r2SCAN ΔSCF on r2SCAN+rVV10 geometries gives a surface Mo atom (bonded to 10 Mo, and to C of the adsorbate; level with the adsorbate-free surface's top heavy atom; one of 3 alike) beside reacted AlMe2(OiPr) (split into C4H10AlO (on Mo) and CH3 (on Mo)) on clean Mo(110) surface (surface coverage 0.89 nm⁻²) (remark: its lab check passed, but had no case like this; other products may be lower) a core-level Mo 3d5/2 binding energy (from the Fermi level, calibrated to one measured line) of 227.75 eV, a core-level Mo 3d5/2 binding-energy shift (relative to the substrate's own line) of -0.14 eV, an initial-state part of the Mo 3d5/2 shift (relative to the substrate's own line) of 0.00 eV and a final-state (screening) part of the Mo 3d5/2 shift (relative to the substrate's own line) of -0.14 eV.